DFT results

Calculations on a crystalline Zr3WN4/amorphous hafnium oxide gate stack, with 2 interfacial O atoms per nm² with DFT-r2SCAN (remark: a learned potential made the glass; this method failed its lab check) yield a Φ_m,eff of 3.718 eV. Calculations on a Lu3Cd/amorphous alumina gate stack with DFT-r2SCAN (remark: a learned potential made the glass; this method failed a lab check: effective work function on HfO₂) yield a Φ_m,eff of 3.450 eV. Calculations on W3Bi on amorphous Al2O3 with DFT-r2SCAN (remark: a learned potential made the glass; this method failed a lab check: effective work function on HfO₂) yield a Φ_m,eff of 4.139 eV. Calculations on Co3W on amorphous ZrO2 with DFT-r2SCAN (remark: a learned potential made the glass; this method failed a lab check: effective work function on HfO₂) yield a Φ_m,eff of 4.363 eV.